[HSE06 on r²SCAN geometries] amorphous InZnO_x (In/Zn = 5/1), In atom (bonded to 4 O; to 5 O without the defect; 2.70 Å from the defect) at interstitial H (charge -1; as a hydroxyl; nearest metals In at 2.7 Å, In at 2.7 Å, In at 2.9 Å, In at 3.3 Å and In at 3.3 Å) (remark: such values missed their lab check, which had only other elements; a learned potential made the glass; metals trap two of the electrons, and in HSE06 such forms are almost never as stable as charge +1; includes a lasting rearrangement of the glass): C_Q(¹¹⁵In) = 237 MHz
[r²SCAN] amorphous In-Ga oxide (In:Ga = 3:1), In atom (bonded to 5 O and 1 H; to 5 O without the defect; 2.19 Å from the defect) at an O vacancy with one H 2.3 Å away (charge -1; as H on metal; the missing O was bonded to 3 In; the metals nearest to the vacant site are In at 1.3 Å, In at 2.0 Å, In at 2.5 Å, In at 3.7 Å and In at 3.8 Å) (remark: such values missed their lab check, which had only other elements; a learned potential made the glass; the structure isn't a minimum in HSE06; it may ionize in a larger cell; metals trap two of the electrons, and in HSE06 such forms are almost never as stable as charge +1): C_Q(¹¹⁵In) = -121 MHz, electric-field-gradient (EFG) asymmetry η = 0.41
[HSE06 on r²SCAN geometries] amorphous InGaO_x (In/Ga = 2/1), In atom (bonded to 6 O; 3.63 Å from the defect) at an O vacancy (charge +2; the missing O was bonded to 2 In and 1 Ga; nearest metals Ga at 1.9 Å, In at 2.5 Å, In at 2.8 Å, In at 3.2 Å and In at 3.6 Å) (remark: such values missed their lab check, which had only other elements; a learned potential made the glass; includes a lasting rearrangement of the glass): C_Q(¹¹⁵In) = 196 MHz
[r²SCAN] amorphous In-Ga-Zn oxide (In:Ga:Zn = 4:1:1), In atom (bonded to 6 O at 2.13 to 2.35 Å) (the lower in coupling of 2 such), defect-free, quenched sample 5 (remark: such values missed their lab check, which had only other elements; a learned potential made the glass; the sign means little, as η is near 1): C_Q(¹¹⁵In) = 193 MHz, electric-field-gradient (EFG) asymmetry η = 0.97
[HSE06 on r²SCAN geometries] amorphous InGaO_x (In/Ga = 1/1), In atom (bonded to 5 O; to 4 O without the defect; 3.93 Å from the defect) at interstitial H (charge -1; as H on metal; nearest metals In at 1.8 Å, In at 2.0 Å, Ga at 3.1 Å, Ga at 3.5 Å and Ga at 3.7 Å) (remark: such values missed their lab check, which had only other elements; a learned potential made the glass; usually not the lowest form at this charge): C_Q(¹¹⁵In) = -242 MHz
[r²SCAN] amorphous InZnO_x (In/Zn = 2/1), In atom (bonded to 5 O; 3.92 Å from the defect) at interstitial H (charge +1; as a hydroxyl; nearest metals In at 2.6 Å, In at 2.6 Å, In at 2.9 Å, In at 3.4 Å and In at 3.5 Å) (remark: such values missed their lab check, which had only other elements; a learned potential made the glass): C_Q(¹¹⁵In) = 249 MHz, electric-field-gradient (EFG) asymmetry η = 0.33
[r²SCAN] non-crystalline In–Ga–Zn oxide with [In]:[Ga]:[Zn] = 3:1:1, In atom (with a share of the trapped electrons; neighbours O at 2.14, 2.15, 2.23 and 2.41 Å; nearest metal In at 2.85 Å; 4.0 Å from the defect) at interstitial H (charge -1; as a hydroxyl; nearest metals Zn at 2.3 Å, In at 2.5 Å, Zn at 2.5 Å, In at 2.7 Å and In at 3.0 Å) (remark: such values missed their lab check, which had only other elements; a learned potential made the glass; metals trap two of the electrons, and in HSE06 such forms are almost never as stable as charge +1): C_Q(¹¹⁵In) = -304 MHz, electric-field-gradient (EFG) asymmetry η = 0.49
[HSE06 on r²SCAN geometries] amorphous-phase In2O3, In atom (bonded to 4 O; 3.18 Å from the defect) at interstitial H (charge +1; as a hydroxyl; nearest metals In at 2.7 Å, In at 2.7 Å, In at 2.7 Å, In at 3.2 Å and In at 3.8 Å) (remark: such values missed their lab check, which had only other elements; a learned potential made the glass; the structure isn't a minimum in HSE06): C_Q(¹¹⁵In) = -142 MHz